Al2Ba2CaGe2 (Immm, #71) | r2SCAN | (ρλ)_max (worst transport axis): 391 ×10⁻¹⁶ Ω m²
IrPd2Sc8 (C2/m, #12) | r2SCAN | (ρλ)_max (worst transport axis): 45.3 ×10⁻¹⁶ Ω m²